DFT results

r²SCAN run on HgRhYZn3 (R3m) finished: B0 = 112 GPa
PBEsol+DMFT at 600 K run on spinel CoFe2O4 (Fd-3m) finished: magnetic-ion share of the DOS at whichever edge of that gap has the smaller share = 40 %
HSE06+D3 run on As2O3 (P321) finished: net spin moment = 0.00 μB per atom
r²SCAN+U run on Lu2NiO4 (Cccm) finished: cell volume per atom = 13.1 Å3/atom
GGA-PBEsol run on CFe3Si (Cmcm) finished: shear modulus μ = 111 GPa, Young's modulus of elasticity = 290 GPa
r²SCAN run on MgSe3Zn2 (Cmc21) finished: net spin moment = 0.00 μB per atom
r²SCAN run on GeLiMnNi (F-43m) finished: B0 = 117 GPa
r²SCAN run on C9Rb2S4Ti2 (P-3m1) (remark: the magnetic order is undecided) finished: max. atomic moment = 0.63 Bohr magnetons, volume magnetization μ0M = 0.06 T, abs(P(EF)) = 74 %, energy change from FM to the most stable non-FM ordering = 0.0 meV per magnetic atom